DFT results

[PBE0-D3(BJ)//ωB97X-D3(BJ)] gas-phase dissociation GeMe3(tBu) → GeMe3 + tBu (remark: not checked against measurements): bond dissociation energy D_0 = 2.89 eV
[B2GP-PLYP-D3(BJ)//ωB97X-D3(BJ)] gas-phase TiFCl fragmenting into TiCl and atomic fluorine (remark: not checked against measurements): bond dissociation energy D_0 = 6.42 eV
[B2GP-PLYP-D3(BJ)//ωB97X-D3(BJ)] gas-phase dissociation SeH(OEt) → Se(OEt) + H (remark: not checked against measurements): bond dissociation energy D_0 = 2.86 eV
[PBE0-D3(BJ)//ωB97X-D3(BJ)] gas-phase NbFCl fragmenting into NbF and atomic chlorine (remark: not checked against measurements): bond dissociation energy D_0 = 5.05 eV
[B2GP-PLYP-D3(BJ)//ωB97X-D3(BJ)] CF3 + NO dissociation channel of the isolated CF3NO molecule, parent molecule: trifluoronitrosomethane (remark: not checked against measurements): bond dissociation energy D_0 = 1.51 eV
[ωB97M-V//ωB97X-D3(BJ)] the gas-phase dissociation CH3Br → CH3 + Br (remark: not checked against measurements): bond dissociation energy D_0 = 2.90 eV
[CCSD(T)//ωB97X-D3(BJ)] the gas-phase dissociation TeO2Cl → TeOCl + O (remark: not checked against measurements): bond dissociation energy D_0 = 2.35 eV
[CCSD(T)//ωB97X-D3(BJ)] gas-phase dissociation TiF(NMe2) → Ti(NMe2) + F (remark: not checked against measurements; a ground state's spin is unsure): bond dissociation energy D_0 = 6.67 eV